Computed values

We ran DFT-r2SCAN on orthorhombic LaAuGa₂Al (Imm2) and found that its lanthanum 5d density of states at the Fermi energy per eV per lanthanum atom is 0.39, its lanthanum 4f density of states at the Fermi energy per eV per lanthanum atom is 0.066, its gold 5d density of states at the Fermi energy per eV per gold atom is 0.051, its gallium 4s density of states at the Fermi energy per eV per gallium atom is 0.024, its gallium 4p density of states at the Fermi energy per eV per gallium atom is 0.16 and its aluminum 3p density of states at the Fermi energy per eV per aluminum atom is 0.19.
When rhombohedral Sr₆Mn₅O₁₅ (R32) is calculated with r2SCAN+U, the modulus of elasticity in shear is 55.0 GPa, the modulus of elasticity is 142 GPa, the Poisson coefficient is 0.29, the ρ_calc is 5.16 g/cm³, the bulk modulus under hydrostatic loading is 110 GPa and the A^U is 0.78.
When tetragonal BeGaAlSe₄ (I4̄) is calculated with DFT-r2SCAN, the electron density-of-states effective mass is 0.25 m_0, the effective DOS Nc (T = 300 K) is 3.2e+18 cm⁻³, the energy distance from the lowest conduction band to the next is 0.63 eV, the mh* is 0.88 m_0, the hole DOS mass mdh is 2.3 m_0 and the Nv at 300 K is 8.7e+19 cm⁻³.
We ran r2SCAN+rVV10 on monoclinic AlSbSe₄ (C2/m) and found that its imaginary part of the dielectric constant due to interband transitions at 3 eV is 4.6 and its imaginary part of the dielectric constant due to interband transitions at 5 eV is 13.